Calculated properties

monoclinic scandium gallium aluminum nitride (Sc2GaAlN4) (Cm, #8), -3% biaxial strain parallel to (001) by PW91 → calculated smallest direct gap 1.666 eV